Calculations on Ge3Si6Sn (I-4m2) (uniaxially strained by -3% along [110], zero transverse strain) with GGA-PBEsol yield a total energy per atom referenced to zero strain of 8.308 meV per atom and a uniaxial stress σ (positive in tension) of -4.065 GPa.